| formula | system | method | remark | Ga 2p BE shift vs. mean Ga BE of the defect-free film [eV] |
|---|---|---|---|---|
| amorphous In-Ga oxide (In:Ga = 1:5) | Ga atom (with a share of the trapped electrons; neighbours O at 1.90, 2.07 and 2.23 Å; nearest metal Ga at 2.99 Å; 1.5 Å from the defect) at an O vacancy (charge 0; the missing O was bonded to 3 Ga; nearest metals Ga at 1.5 Å, Ga at 2.0 Å, Ga at 2.1 Å, In at 3.5 Å and Ga at 3.7 Å) | r²SCAN ΔSCF | not checked against measurements; a learned potential made the glass | -0.68 |